Calculated properties

spinel MgRh2O4 (space group Fd-3m), temperature: 300, mass of: Rh, mass: 58.9 by Boltzmann equation in r²SCAN, with Rh's mass set to 58.9 → mean lattice thermal conductivity at 300 K by the Boltzmann equation in r2SCAN, with one element's mass changed 58.93 W/(m K), lattice thermal conductivity in its best direction at 300 K by the Boltzmann equation in r2SCAN, with one element's mass changed 58.93 W/(m K), lattice thermal conductivity in its worst direction at 300 K by the Boltzmann equation in r2SCAN, with one element's mass changed 58.93 W/(m K), ratio of the best direction's lattice thermal conductivity to the worst's at 300 K by the Boltzmann equation in r2SCAN, with one element's mass changed 1.00, mean lattice thermal conductivity with one isotope of each element at 300 K by the Boltzmann equation in r2SCAN, with one element's mass changed 60.23 W/(m K), mean width of the phonons, as a share of their frequency, at 300 K by the Boltzmann equation in r2SCAN, with one element's mass changed 0.41 %
stannite Cu$_{2}$SiTe$_{4}$Zn (space group I-42m), temperature: 300, mass of: Cu, mass: 107.9 by Boltzmann equation in r²SCAN, with Cu's mass set to 107.9 → mean lattice thermal conductivity at 300 K by the Boltzmann equation in r2SCAN, with one element's mass changed 5.72 W/(m K), lattice thermal conductivity in its best direction at 300 K by the Boltzmann equation in r2SCAN, with one element's mass changed 6.21 W/(m K), lattice thermal conductivity in its worst direction at 300 K by the Boltzmann equation in r2SCAN, with one element's mass changed 4.75 W/(m K), ratio of the best direction's lattice thermal conductivity to the worst's at 300 K by the Boltzmann equation in r2SCAN, with one element's mass changed 1.31, mean lattice thermal conductivity with one isotope of each element at 300 K by the Boltzmann equation in r2SCAN, with one element's mass changed 5.82 W/(m K), mean width of the phonons, as a share of their frequency, at 300 K by the Boltzmann equation in r2SCAN, with one element's mass changed 1.37 %
tetragonal AlMnSi (space group I4mm), temperature: 300, grain: 20, mass of: Al, mass: 10.8 by Boltzmann equation in r²SCAN, with Al's mass set to 10.8 → mean lattice thermal conductivity at 300 K by the Boltzmann equation in r2SCAN, with one element's mass changed 40.41 W/(m K), lattice thermal conductivity in its best direction at 300 K by the Boltzmann equation in r2SCAN, with one element's mass changed 43.22 W/(m K), lattice thermal conductivity in its worst direction at 300 K by the Boltzmann equation in r2SCAN, with one element's mass changed 34.79 W/(m K), ratio of the best direction's lattice thermal conductivity to the worst's at 300 K by the Boltzmann equation in r2SCAN, with one element's mass changed 1.24, mean lattice thermal conductivity with one isotope of each element at 300 K by the Boltzmann equation in r2SCAN, with one element's mass changed 41.03 W/(m K), mean width of the phonons, as a share of their frequency, at 300 K by the Boltzmann equation in r2SCAN, with one element's mass changed 0.50 %
cubic Be$_{3}$CoSe$_{4}$ (space group P-43m), temperature: 300, mass of: Co, mass: 65.4 by Boltzmann equation in r²SCAN, with Co's mass set to 65.4 (remark: without scattering by spins) → mean lattice thermal conductivity at 300 K by the Boltzmann equation in r2SCAN, with one element's mass changed 37.27 W/(m K), lattice thermal conductivity in its best direction at 300 K by the Boltzmann equation in r2SCAN, with one element's mass changed 37.27 W/(m K), lattice thermal conductivity in its worst direction at 300 K by the Boltzmann equation in r2SCAN, with one element's mass changed 37.27 W/(m K), ratio of the best direction's lattice thermal conductivity to the worst's at 300 K by the Boltzmann equation in r2SCAN, with one element's mass changed 1.00, mean lattice thermal conductivity with one isotope of each element at 300 K by the Boltzmann equation in r2SCAN, with one element's mass changed 43.49 W/(m K), lattice thermal conductivity along a at 300 K by the Boltzmann equation in r2SCAN, with one element's mass changed 37.27 W/(m K)
tetragonal AlAuGeTe$_{4}$ (space group I-4), temperature: 300, mass of: Au, mass: 107.9 by Boltzmann equation in r²SCAN+rVV10, with Au's mass set to 107.9 → mean lattice thermal conductivity at 300 K by the Boltzmann equation in r2SCAN, with one element's mass changed 2.03 W/(m K), lattice thermal conductivity in its best direction at 300 K by the Boltzmann equation in r2SCAN, with one element's mass changed 2.09 W/(m K), lattice thermal conductivity in its worst direction at 300 K by the Boltzmann equation in r2SCAN, with one element's mass changed 1.89 W/(m K), ratio of the best direction's lattice thermal conductivity to the worst's at 300 K by the Boltzmann equation in r2SCAN, with one element's mass changed 1.11, mean lattice thermal conductivity with one isotope of each element at 300 K by the Boltzmann equation in r2SCAN, with one element's mass changed 2.05 W/(m K), mean width of the phonons, as a share of their frequency, at 300 K by the Boltzmann equation in r2SCAN, with one element's mass changed 1.96 %
monoclinic HfO$_{8}$Pt$_{3}$ (space group P2/m), temperature: 300, mass of: O, mass: 40.0 by Boltzmann equation in r²SCAN, with O's mass set to 40 → mean lattice thermal conductivity at 300 K by the Boltzmann equation in r2SCAN, with one element's mass changed 27.46 W/(m K), lattice thermal conductivity in its best direction at 300 K by the Boltzmann equation in r2SCAN, with one element's mass changed 53.41 W/(m K), lattice thermal conductivity in its worst direction at 300 K by the Boltzmann equation in r2SCAN, with one element's mass changed 8.09 W/(m K), ratio of the best direction's lattice thermal conductivity to the worst's at 300 K by the Boltzmann equation in r2SCAN, with one element's mass changed 6.60, mean lattice thermal conductivity with one isotope of each element at 300 K by the Boltzmann equation in r2SCAN, with one element's mass changed 27.63 W/(m K), mean width of the phonons, as a share of their frequency, at 300 K by the Boltzmann equation in r2SCAN, with one element's mass changed 0.57 %
orthorhombic Be$_{3}$N$_{4}$W (space group Pmn2$_{1}$), temperature: 300, mass of: Be, mass: 65.4 by Boltzmann equation in r²SCAN, with Be's mass set to 65.4 → mean lattice thermal conductivity at 300 K by the Boltzmann equation in r2SCAN, with one element's mass changed 22.35 W/(m K), lattice thermal conductivity in its best direction at 300 K by the Boltzmann equation in r2SCAN, with one element's mass changed 23.03 W/(m K), lattice thermal conductivity in its worst direction at 300 K by the Boltzmann equation in r2SCAN, with one element's mass changed 21.35 W/(m K), ratio of the best direction's lattice thermal conductivity to the worst's at 300 K by the Boltzmann equation in r2SCAN, with one element's mass changed 1.08, mean lattice thermal conductivity with one isotope of each element at 300 K by the Boltzmann equation in r2SCAN, with one element's mass changed 22.59 W/(m K), mean width of the phonons, as a share of their frequency, at 300 K by the Boltzmann equation in r2SCAN, with one element's mass changed 1.14 %
CrLaO₃ (space group Pnma), temperature: 300, mass of: La, mass: 45.0 by Boltzmann equation in r²SCAN, with La's mass set to 45 (remark: without scattering by spins) → mean lattice thermal conductivity at 300 K by the Boltzmann equation in r2SCAN, with one element's mass changed 7.45 W/(m K), lattice thermal conductivity in its best direction at 300 K by the Boltzmann equation in r2SCAN, with one element's mass changed 8.52 W/(m K), lattice thermal conductivity in its worst direction at 300 K by the Boltzmann equation in r2SCAN, with one element's mass changed 6.18 W/(m K), ratio of the best direction's lattice thermal conductivity to the worst's at 300 K by the Boltzmann equation in r2SCAN, with one element's mass changed 1.38, mean lattice thermal conductivity with one isotope of each element at 300 K by the Boltzmann equation in r2SCAN, with one element's mass changed 7.48 W/(m K), lattice thermal conductivity along a at 300 K by the Boltzmann equation in r2SCAN, with one element's mass changed 7.66 W/(m K)
matlockite-type BiClO, temperature: 300, mass of: Cl, mass: 126.9 by Boltzmann equation in r²SCAN+rVV10, with Cl's mass set to 126.9 → mean lattice thermal conductivity at 300 K by the Boltzmann equation in r2SCAN, with one element's mass changed 3.89 W/(m K), lattice thermal conductivity in its best direction at 300 K by the Boltzmann equation in r2SCAN, with one element's mass changed 5.25 W/(m K), lattice thermal conductivity in its worst direction at 300 K by the Boltzmann equation in r2SCAN, with one element's mass changed 1.16 W/(m K), ratio of the best direction's lattice thermal conductivity to the worst's at 300 K by the Boltzmann equation in r2SCAN, with one element's mass changed 4.52, mean lattice thermal conductivity with one isotope of each element at 300 K by the Boltzmann equation in r2SCAN, with one element's mass changed 3.93 W/(m K), mean width of the phonons, as a share of their frequency, at 300 K by the Boltzmann equation in r2SCAN, with one element's mass changed 3.00 %
rhombohedral CdGa$_{4}$P$_{4}$S (space group R3m), temperature: 300, mass of: Cd, mass: 69.7 by Boltzmann equation in r²SCAN, with Cd's mass set to 69.7 → mean lattice thermal conductivity at 300 K by the Boltzmann equation in r2SCAN, with one element's mass changed 26.19 W/(m K), lattice thermal conductivity in its best direction at 300 K by the Boltzmann equation in r2SCAN, with one element's mass changed 30.71 W/(m K), lattice thermal conductivity in its worst direction at 300 K by the Boltzmann equation in r2SCAN, with one element's mass changed 17.16 W/(m K), ratio of the best direction's lattice thermal conductivity to the worst's at 300 K by the Boltzmann equation in r2SCAN, with one element's mass changed 1.79, mean lattice thermal conductivity with one isotope of each element at 300 K by the Boltzmann equation in r2SCAN, with one element's mass changed 27.68 W/(m K), mean width of the phonons, as a share of their frequency, at 300 K by the Boltzmann equation in r2SCAN, with one element's mass changed 0.86 %
hexagonal BaLa$_{4}$O$_{13}$Si$_{3}$ (space group P6$_{3}$), temperature: 300, mass of: Ba, mass: 226.0 by Boltzmann equation in r²SCAN, with Ba's mass set to 226 → mean lattice thermal conductivity at 300 K by the Boltzmann equation in r2SCAN, with one element's mass changed 1.22 W/(m K), lattice thermal conductivity in its best direction at 300 K by the Boltzmann equation in r2SCAN, with one element's mass changed 1.27 W/(m K), lattice thermal conductivity in its worst direction at 300 K by the Boltzmann equation in r2SCAN, with one element's mass changed 1.12 W/(m K), ratio of the best direction's lattice thermal conductivity to the worst's at 300 K by the Boltzmann equation in r2SCAN, with one element's mass changed 1.13, mean lattice thermal conductivity with one isotope of each element at 300 K by the Boltzmann equation in r2SCAN, with one element's mass changed 1.23 W/(m K), mean width of the phonons, as a share of their frequency, at 300 K by the Boltzmann equation in r2SCAN, with one element's mass changed 3.61 %
cubic perovskite O$_{3}$PaRb, temperature: 300, mass of: Rb, mass: 23.0 by Boltzmann equation in r²SCAN, with Rb's mass set to 23 → mean lattice thermal conductivity at 300 K by the Boltzmann equation in r2SCAN, with one element's mass changed 9.79 W/(m K), lattice thermal conductivity in its best direction at 300 K by the Boltzmann equation in r2SCAN, with one element's mass changed 9.79 W/(m K), lattice thermal conductivity in its worst direction at 300 K by the Boltzmann equation in r2SCAN, with one element's mass changed 9.79 W/(m K), ratio of the best direction's lattice thermal conductivity to the worst's at 300 K by the Boltzmann equation in r2SCAN, with one element's mass changed 1.00, mean lattice thermal conductivity with one isotope of each element at 300 K by the Boltzmann equation in r2SCAN, with one element's mass changed 9.81 W/(m K), mean width of the phonons, as a share of their frequency, at 300 K by the Boltzmann equation in r2SCAN, with one element's mass changed 1.56 %
cubic MgS (space group F-43m), temperature: 300, mass of: S, mass: 79.0 by Boltzmann equation in r²SCAN+rVV10, with S's mass set to 79 → mean lattice thermal conductivity at 300 K by the Boltzmann equation in r2SCAN, with one element's mass changed 36.17 W/(m K), lattice thermal conductivity in its best direction at 300 K by the Boltzmann equation in r2SCAN, with one element's mass changed 36.17 W/(m K), lattice thermal conductivity in its worst direction at 300 K by the Boltzmann equation in r2SCAN, with one element's mass changed 36.17 W/(m K), ratio of the best direction's lattice thermal conductivity to the worst's at 300 K by the Boltzmann equation in r2SCAN, with one element's mass changed 1.00, mean lattice thermal conductivity with one isotope of each element at 300 K by the Boltzmann equation in r2SCAN, with one element's mass changed 38.33 W/(m K), mean width of the phonons, as a share of their frequency, at 300 K by the Boltzmann equation in r2SCAN, with one element's mass changed 0.68 %
rhombohedral BIrO$_{3}$ (space group R-3c), temperature: 300, mass of: Ir, mass: 48.0 by Boltzmann equation in r²SCAN, with Ir's mass set to 48 → mean lattice thermal conductivity at 300 K by the Boltzmann equation in r2SCAN, with one element's mass changed 65.43 W/(m K), lattice thermal conductivity in its best direction at 300 K by the Boltzmann equation in r2SCAN, with one element's mass changed 65.83 W/(m K), lattice thermal conductivity in its worst direction at 300 K by the Boltzmann equation in r2SCAN, with one element's mass changed 64.64 W/(m K), ratio of the best direction's lattice thermal conductivity to the worst's at 300 K by the Boltzmann equation in r2SCAN, with one element's mass changed 1.02, mean lattice thermal conductivity with one isotope of each element at 300 K by the Boltzmann equation in r2SCAN, with one element's mass changed 66.33 W/(m K), mean width of the phonons, as a share of their frequency, at 300 K by the Boltzmann equation in r2SCAN, with one element's mass changed 0.34 %
trigonal LiS$_{2}$Sc (space group P3m1), temperature: 300, grain: 20, mass of: Li, mass: 23.0 by Boltzmann equation in r²SCAN+rVV10, with Li's mass set to 23 → mean lattice thermal conductivity at 300 K by the Boltzmann equation in r2SCAN, with one element's mass changed 7.43 W/(m K), lattice thermal conductivity in its best direction at 300 K by the Boltzmann equation in r2SCAN, with one element's mass changed 9.22 W/(m K), lattice thermal conductivity in its worst direction at 300 K by the Boltzmann equation in r2SCAN, with one element's mass changed 3.83 W/(m K), ratio of the best direction's lattice thermal conductivity to the worst's at 300 K by the Boltzmann equation in r2SCAN, with one element's mass changed 2.41, mean lattice thermal conductivity with one isotope of each element at 300 K by the Boltzmann equation in r2SCAN, with one element's mass changed 7.52 W/(m K), mean width of the phonons, as a share of their frequency, at 300 K by the Boltzmann equation in r2SCAN, with one element's mass changed 2.06 %
CeNiPb (space group F-43m), temperature: 300, mass of: Ni, mass: 75.0 by Boltzmann equation in r²SCAN, with Ni's mass set to 75 → mean lattice thermal conductivity at 300 K by the Boltzmann equation in r2SCAN, with one element's mass changed 7.22 W/(m K), lattice thermal conductivity in its best direction at 300 K by the Boltzmann equation in r2SCAN, with one element's mass changed 7.22 W/(m K), lattice thermal conductivity in its worst direction at 300 K by the Boltzmann equation in r2SCAN, with one element's mass changed 7.22 W/(m K), ratio of the best direction's lattice thermal conductivity to the worst's at 300 K by the Boltzmann equation in r2SCAN, with one element's mass changed 1.00, mean lattice thermal conductivity with one isotope of each element at 300 K by the Boltzmann equation in r2SCAN, with one element's mass changed 7.29 W/(m K), mean width of the phonons, as a share of their frequency, at 300 K by the Boltzmann equation in r2SCAN, with one element's mass changed 0.87 %